DFT results

We ran r²SCAN+rVV10 on the reaction NH3(g) → NH2* + H* (dissociative adsorption) at facing atoms of two dimer rows (bare Si and bare Si) on clean Si(001)-(2×1) surface (2.36 nm² supercell) (remark: its k-points omit Γ, so the gap may be too wide) and found that its highest occupied level of the slab (before the step, relative to vacuum) is -5.35 eV and its lowest unoccupied level of the slab (before the step, relative to vacuum) is -4.77 eV.